Compound & System & Functional & Remark & Result \\
\hline
amorphous HfO$_2$ surface with an OH density of 6.7 nm⁻² & H2O adsorbed on a full inhibitor layer of isopropanol (bound by iPrOH + OH* → C3H7O* + H2O; 5.0 per nm²), in-plane cell area 1.19 nm² & r²SCAN+rVV10 & one patch of a glass that a learned potential made & adsorption-induced dipole moment per cell, positive if its positive end points away from the surface -0.05 e Å; shift in the adsorption energy due to zero-point vibrations 0.12 eV; harmonic adsorption entropy at 250 °C and 1 bar -155 J/(mol K) \\
bare TiN(100) slab & reaction Co(CO)3(NO) → O* + C3CoNO3* at a full inhibitor layer of butanethiol (bound by BuSH → C4H9S* + ½ H2; 5.6 per nm²), in-plane cell area 1.78 nm² & r²SCAN+rVV10 & not checked against measurements; the inhibitors move aside, over an unknown barrier; the reference layer relaxed to a lower form & ΔE, separated reactants → adsorbed products 0.37 eV \\
bare W(110) & reaction Hf(NO3)4 → HfN4O12* (with its ring open) at a full inhibitor layer of aniline (bound by aniline → C6H6N* + ½ H2; 2.7 per nm²), 1.48 nm² cell, gas at 10 Pa & transition-state theory on r²SCAN+rVV10 & not checked against measurements; from a constrained structure, not a true saddle; the inhibitors move aside, over an unknown barrier; with estimated vibrations & log10 of the reverse rate constant in s⁻¹ at 250 °C -9.5; log10 of the reaction probability at 250 °C 0.0 \\
amorphous SiO$_2$ surface with an OH density of 4.1 nm⁻² & reaction O-H* + NiCp2 → O-Ni(C5H5)* + CpH (NiCp2 = bis(cyclopentadienyl)nickel) at a full inhibitor layer of (dimethylamino)trimethylsilane (bound by SiMe3(NMe2) + H* → SiC3H9* + C2H7N; 2.8 per nm²), less one molecule per cell,, in-plane cell area 1.45 nm² & rev-vdW-DF2//r²SCAN+rVV10 & not checked against measurements; one patch of a glass that a learned potential made; the slab has a lower form & E$_{TS}$ − E(separated reactants) 0.77 eV; activation barrier from the adsorbed state 1.40 eV; TS energy on the inhibited surface relative to that on the uninhibited surface, each at its best site 0.49 eV; ΔE, separated reactants → adsorbed products -0.31 eV; reaction energy from the separated reactants to the separated products 0.74 eV \\
clean (0001) surface of ruthenium & dicobalt hexacarbonyl tert-butylacetylene adsorbed on a full inhibitor layer of (dimethylamino)trimethylsilane (bound by SiMe3(NMe2) → SiC5H14N* + ½ H2; 1.9 per nm²), less one molecule per cell,, 1.57 nm² surface unit cell, gas-phase pressure of 10 Pa & transition-state theory on optB88-vdW//r²SCAN+rVV10 & not checked against measurements; with estimated vibrations & common logarithm of the fraction of sites occupied by the intact molecule at equilibrium at 250 °C, disregarding reactions 0.0 \\